DFT results

the reaction AuCl(CO)(g) → Au(CO)(g) + Cl(g) was studied in r2SCAN-D4//ωB97X-D3(BJ) (remark: not checked against measurements), where its bond dissociation energy at 0 K equals 4.68 eV. Within r2SCAN+rVV10, the reaction Ru(acac)2(CO)2 → C12H13O6Ru* + H* (by C-H scission; Ru(acac)2(CO)2 = bis(acetylacetonato)dicarbonylruthenium) on bare (0001) face of ruthenium (1.57 nm² supercell) (remark: this method missed its lab check on barriers; the adsorbed molecule has a nearly broken bond) is found to have an activation barrier (from the adsorbed state) of 0.76 eV.